* C8H18N2Se4 (space group C2/m): r2SCAN+D3(BJ)-ATM calculated smallest direct gap 1.863 eV
* Hg2Zn6S7Se (space group P3m1, No. 156): hybrid DFT (HSE06) (remark: doubtful: it includes the strain energy of another functional's geometry) ΔE_f -0.73 eV atom⁻¹
* Ga4TeS3 (space group Pm, No. 6), sheared by +1.12% between the [100] and [010] axes: r2SCAN+D3(BJ) (remark: doubtful) effective mass of electrons 0.26 m0
* Hf3TiC2O2 (space group P-3m1, No. 164): DFT (PBEsol) ΔE_f -1.80 eV atom⁻¹
* Mg4Mo3WN8 (space group Imm2): hybrid DFT (HSE06) calculated energy gap 1.19 eV
* Ru4Rh2NiAl7 (space group C2/m, No. 12), P = 3 GPa: DFT (r2SCAN) DOS within ~0.4 eV of E_F 0.280 states/eV per atom
* SNF (space group P-42_1c, No. 114), P = 2 GPa: G0W0+BSE E_b (lowest direct exciton) 1.355 eV, energy of the lowest optically active exciton 4.673 eV, 589 nm reflectivity 9.695 %, n at 589 nm 1.904
* C6H6INO (space group P2_1, No. 4): HSE06+D3 calculated energy gap 4.49 eV
* Rb2MgMnF6 (space group P4/mmm, No. 123), ε_biax = +1% in the (001) plane: DFT (r2SCAN) (remark: not the ground state) maximum local spin moment 4.620 μB, strain energy E_s 0.944 meV atom⁻¹, average in-plane stress (tensile positive) 1.398 GPa
* Co2GaGe (space group Fm-3m, No. 225), using the Co2AlGe cell parameters: BEEF-vdW elastic constant C12 146.6 GPa, elastic constant C44 59.60 GPa, maximum local spin moment 0.655 μB, Poisson's ratio (Hill) 0.356, longitudinal wave velocity of the polycrystalline aggregate 5.397 km/s, polycrystalline shear wave velocity 2.553 km/s
* VZrCN (space group R3m, No. 160): DFT (r2SCAN) volume 10.7 Å³/atom
* X2-Sc2SiO5, ε_biax = +1.5% in the (001) plane: DFT (r2SCAN) strain energy E_s 4.075 meV atom⁻¹, average in-plane stress (tensile positive) 3.671 GPa